Calculated properties

crystal; case; functional; remark; net W atom uptake per ALD cycle at 100 °C [atoms/nm²]; net W atom uptake per ALD cycle at 200 °C [atoms/nm²]; net W atom uptake per ALD cycle at 300 °C [atoms/nm²]; net W atom uptake per ALD cycle at 400 °C [atoms/nm²]
thermal ALD of W on W(110) using W(CH3)6 and HCHO; doses: 10 Pa for 2 s then 100 Pa for 10 s, with 5 s purges; a mean-field microkinetic model on r2SCAN+rVV10//rev-vdW-DF2 (worse than guessing on published processes); "this model missed its lab check; the model has no sink for the precursor's carbon, so any that stays limits growth; saturation is unsure, as dense layers rebuild the surface; no growth of W, with solid C favoured; that may be false, as this functional puts deposition too far uphill"; 0.00; 0.00; 0.00; 0.00